Calculated properties

DFT-PBEsol gives AgAlGeSe4 (space group I-4, #82) an ε(0) of 11.3.
DFT-PBEsol predicts that CsRbHOBr (space group Cm) (remark: doubtful: the cells may differ in a second way, such as a distortion that only some of them made, so their differences needn't come from the stated change) has an ε(0) of 9.6.
DFT-r2SCAN predicts that Y3ScO6 (space group R-3) has an ε(0) of 13.1.
DFT-PBEsol gives Ca3SiO5 (space group P-43m, #215) an ε(0) of 11.0.
DFT-r2SCAN predicts that Ca2V2O7 (space group P-1, #2) (-1.5% uniaxial strain along [010]) has an ε(0) of 13.5.
DFT-PBEsol predicts that Pb3ZrTi2O9 (space group P4mm) (remark: doubtful: it relaxed to a cell whose proportions differ from the given one's by over 8%) has an ε(0) of 191.3.
DFT-PBEsol gives SrYCuSe3 (space group Cmcm, #63) (remark: doubtful) an ε(0) of 16.5.
DFT-r2SCAN predicts that BeNaAgSiSe4 (space group I-4) (-2.4% uniaxial strain along [110], other dimensions held) has an ε(0) of 8.6.